Computed values

crystal & space group & case & theory & remark & result \\
\hline
WFeCoSi & F-43m & on the lattice of NbFeCoSi & WC & - & calculated band gap 0.00 eV \\
Zr2CuPdAl2 & C2/m & - & HSE06 & - & electronic density of states near the Fermi level (within about 0.4 eV) 0.455 states/eV per atom; spin polarisation in the vicinity of the Fermi level 6.11 %; maximum local spin moment 0.762 μB \\
Co$_{2}$Ni$_{2}$GaHg$_{3}$ & #69 & - & PBEsol & doubtful: the cell and its end members may not have kept one structure & energy relative to the composition-weighted average of CoNiGa$_{2}$ and CoNiHg$_{2}$ in their P4/mmm forms 48.51 meV/atom \\
Mg$_{3}$Hg$_{3}$S$_{4}$Se$_{2}$ & #156 & - & PET-OMAD-S+D3(BJ) (machine-learned potential) & - & arithmetic mean of the Voigt and Reuss shear moduli 13.00 GPa; E$_{VRH}$ 36.27 GPa; c$_{11}$ 76.39 GPa; c$_{12}$ 53.47 GPa; c$_{13}$ 44.26 GPa; c$_{33}$ 80.67 GPa \\
ordered ZrS$_{0.25}$Se$_{1.75}$ & #156 & - & HSE06+D3(BJ) & doubtful: it includes the strain energy of another functional's geometry & ΔE$_{f}$ -1.57 eV/atom \\
gold monochloride & #141 & - & HSE06@PBE & - & calculated band gap 2.36 eV \\
LiCaBN$_{2}$ & #119 & - & PBEsol & without LO-TO splitting & highest phonon wavenumber at q = 0 (without LO–TO splitting) 1678 cm-1 \\
Pt4Rh6LiAu & I4/mmm & - & PBEsol & - & incompressibility 236 GPa \\
CdZn$_{4}$SeTe$_{4}$ & #160 & -2.4% biaxial strain in the (10-10) plane & r²SCAN+D4 & - & calculated minimum direct band gap 0.777 eV \\
tin(II) selenide & #156 & -1.2% biaxial strain in the (0001) plane & LDA & doubtful: it relaxed to a cell whose proportions differ from the given one's by over 8%; without LO-TO splitting & highest phonon wavenumber at q = 0 (without LO–TO splitting) 166 cm-1 \\
Mo$_{3}$Cr & #223 & - & rMS-RPBEl & - & V/N 14.7 Å³/atom \\
LaSr$_{2}$Ca$_{3}$ & #123 & - & PET-MAD-S 1.6 (machine-learned potential) & - & ΔE$_{f}$ 0.05 eV/atom \\
BaRuF$_{6}$ & #166 & - & SevenNet-l3i5 (machine-learned potential) & - & c$_{44}$ 15.06 GPa; VRH Poisson's ratio 0.336; isotropic aggregate V$_{P}$ 4.015 km s⁻¹; speed of sound (shear waves, polycrystal) 1.998 km s⁻¹; Θ$_{D}$ (elastic) 268.9 K \\
Ti$_{3}$S$_{3}$Se$_{2}$Te & #146 & at 1 GPa & vdW-DF-C09 & - & electronic density of states near the Fermi level (within about 0.2 eV) 0.341 states/eV per atom \\
ZrRhPdAg & #47 & - & r2SCAN & - & electronic density of states near the Fermi level (within about 0.2 eV) 0.200 states/eV per atom; mean Fermi velocity ⟨v$_{F}$⟩ 4.135 10⁵ m/s \\
Si$_{5}$C & #156 & - & LDA & - & V/N 16.1 Å³/atom \\